Computed values

[r2SCAN+rVV10] TiAl(101) deposited on β-gallia-structured Al2O3(100) (remark: this method failed a lab check: a work of adhesion's change between two substrates): ideal work of separation = 0.820 J/m^2, W_adh (upper limit 2 × metal surface energy) = 0.825 J/m^2, angle of contact = 127 degrees
[r2SCAN+rVV10] ZnTe(110) on top of As2Te3(201): ideal work of separation = 0.221 J/m^2, minimum distance across the interface d_min = 2.84 Å, interface dipole potential step ΔV = 0.341 eV
[r2SCAN+rVV10] Pt(100) on top of RbI(100) (remark: this method failed a lab check: work of separation): ideal work of separation = 0.776 J/m^2
[r2SCAN+rVV10] P-3m1 Ti2O(0001) on P63/mmc Li3P(0001), fit 3 (remark: this method failed a lab check: work of separation): ideal work of separation = 1.32 J/m^2
[r2SCAN+rVV10] bilayer of AlSe (remark: this method failed a lab check: work of separation): W_sep = 0.223 J/m^2
[r2SCAN+rVV10] Mg(10-10) on top of ScS(100): ideal work of separation = 0.756 J/m^2, minimum distance across the interface d_min = 2.61 Å, ΔΦ (Mg relative to ScS) = 0.826 eV
[r2SCAN+rVV10] F-43m GaAs(110) on Fd-3m Ge(110), fit 2: ideal work of separation = 1.54 J/m^2, minimum distance across the interface d_min = 2.45 Å, interface dipole potential step ΔV = 0.0341 eV
[r2SCAN+rVV10] Zr2Si(001) on top of NaF(100) (remark: this method failed a lab check: work of separation): ideal work of separation = 0.549 J/m^2